{"compound": "AuGeSb", "space_group": "F-43m", "method": "r2SCAN-L", "reflectance at 589 nm [%]": 68.93, "refractive index at 589 nm": 2.838, "extinction coefficient at 589 nm": 4.670, "refractive index at 193 nm": 0.759, "extinction coefficient at 193 nm": 2.232}
{"compound": "La₂BiAlO₆", "space_group": "I4/m", "method": "DFT (PBEsol)", "reflectance at 589 nm [%]": 19.50, "refractive index at 589 nm": 2.581, "extinction coefficient at 589 nm": 0.000, "refractive index at 193 nm": 2.305, "extinction coefficient at 193 nm": 1.519}